DFT results

r2SCAN meta-GGA gives In5PAs4 (#119) (+2.4% biaxial strain in (001), no Poisson relaxation) an energy relative to the unstrained cell of 12.47 meV/atom and a mean in-plane stress, positive in tension of 2.804 GPa.
DFT (PBEsol) gives Ba3As2P4N8O6 (#2) a static dielectric constant of 12.7.
r2SCAN meta-GGA predicts that Mg2Si2P3As (C2) has a hole mass (harmonic mean over directions) of 0.344 m_e, a shear modulus (Hill average) of 36.79 GPa, a Young's modulus (Hill average) of 95.11 GPa, a Poisson's ratio (Hill average) of 0.292 and a longitudinal speed of sound in a polycrystal of 6.885 km/s.
r2SCAN meta-GGA gives LiNa2Se3 (#8) (remark: without LO-TO splitting) a highest zone-center phonon frequency of 334 cm-1.
rMS-RPBEl predicts that NiPtIrHf (#47) has a spin polarisation near the Fermi level of -38.48 % and a largest spin moment on one atom of 0.461 μB.
DFT (PBEsol) predicts that AlHfC2 (#123) (remark: without LO-TO splitting) has a highest zone-center phonon frequency of 660 cm-1.
MACE-MPA-0 (machine-learned potential) gives Ni8CrV (#83) a formation energy of -0.10 eV/atom.
r2SCAN meta-GGA gives In7PAs5Sb (R3m) a density of 5.440 g/cm³, a mean distance to the nearest neighbour of 2.639 Å, a lattice constant a of 4.343 Å, a lattice constant c of 74.60 Å and a mean distance from the In site to its 4 nearest neighbours of 2.663 Å.
DFT (PBEsol) predicts that ZnRh2Ir (#65) has a lattice constant a of 5.333 Å, a lattice constant b of 7.564 Å, a lattice constant c of 2.691 Å, a density of 14.18 g/cm³ and a mean distance to the nearest neighbour of 2.666 Å.
HSEsol+SOC gives La6FeRuBi2 (R3m) a volume of 29.7 Å³/atom.
LDA+SOC gives RuHfI6 (#162) (remark: doubtful) a hole mass (harmonic mean over directions) of 2.541 m_e.
HSE06 hybrid DFT predicts that CaLaAuZn (F-43m) has a density of states within about 0.2 eV of the Fermi level of 0.539 states/eV per atom, a mean Fermi velocity of 5.218 10⁵ m/s, a shear modulus (Hill average) of 23.74 GPa, a Young's modulus (Hill average) of 61.82 GPa, an elastic constant C11 of 80.74 GPa and an elastic constant C12 of 37.71 GPa.